According to r2SCAN+rVV10, SiCl2 adsorbed on amorphous Al2O3 with 7.2 OH per nm² (coverage 0.90 per nm², intact) (remark: one small patch, and a learned potential made the glass; the surface is metastable, as it has a lower form; at best metastable, as a reacted form is lower in r2SCAN+rVV10; a bond of the surface opens) has a d$_{min}$(Si_ads-O_surf) of 1.81 Å, a shortest H···Cl hydrogen-bond distance (surface O-H donor) of 2.45 Å and a largest Δr(Si–Cl) upon adsorption of 0.130 Å.